Computed values

HSE06+BSE gives BaCa5ZrO8 in Immm an index of refraction at 589 nm (excitons included) of 1.976.

G0W0+BSE gives double perovskite Cs2AgAsCl6 an index of refraction at 589 nm (excitons included) of 2.400.

HSE06+BSE gives cubic perovskite KNbO3 (12 GPa) an index of refraction at 589 nm (excitons included) of 2.546. In the lab, KNbO3 (Amm2) at ambient pressure shows a refractive index of 2.23.

HSE06+BSE gives GaSCl in P3m1, trigonal an index of refraction at 589 nm (excitons included) of 2.231.

HSE06+BSE predicts that Ca2SeF2 in P-3m1, trigonal (at the lattice parameters of Ca2SF2) has an index of refraction at 589 nm (excitons included) of 2.087.

G0W0+BSE gives GeSiO4 in I41md, tetragonal an index of refraction at 589 nm (excitons included) of 1.856.

HSE06+BSE predicts that the lanthanum gold oxide LaAuO2 in Pnnm, orthorhombic (+1.5% isotropic strain within the (010) plane) has an index of refraction at 589 nm (excitons included) of 2.502.

HSE06+BSE predicts that H4Hg2As2BrCl in Pmm2, orthorhombic has an index of refraction at 589 nm (excitons included) of 2.503.

HSE06+BSE gives BaSiP2O8 in C2/m, monoclinic (-2.4% isotropic strain within the (001) plane) an index of refraction at 589 nm (excitons included) of 1.727.

HSE06+BSE gives calcium ferrite-type CaAl2O4 in Pnma (at 16 GPa) an index of refraction at 589 nm (excitons included) of 1.875. When CaAl2O4 (P21/c) at ambient pressure is measured, the refractive index is 1.643 (at 589 nm).

HSE06+BSE predicts that MgBe3Se4 in P-43m (-3% biaxial strain in the (001) plane) has an index of refraction at 589 nm (excitons included) of 2.587.

G0W0+BSE gives Ge3Si3N8 in R3, rhombohedral (-0.75% isotropic strain within the (0001) plane) an index of refraction at 589 nm (excitons included) of 2.240.